Computed values

[HSE06] Nd2 O5 Si1 [C2/c, No. 15] (remark: 4f levels left out): computed direct band gap = 6.27 eV
[HSE06] As3 In4 Sb1 [Pmn2_1, No. 31]: computed direct band gap = 0.31 eV, computed Eg (with SOC) = 0.16 eV, density ρ = 5.57 g/cm3, decomposition energy ΔEd (compound minus competing phases) = 18 meV per atom
[PBE0] Cs3Pb4CuF12 [P2/m]: computed direct band gap = 5.32 eV, computed Eg (with SOC) = 4.28 eV, density ρ = 5.50 g/cm3, decomposition energy ΔEd (compound minus competing phases) = 42 meV per atom
[HSE06] Ba5 Nb2 O10 [Cmc2_1, No. 36]: computed direct band gap = 4.22 eV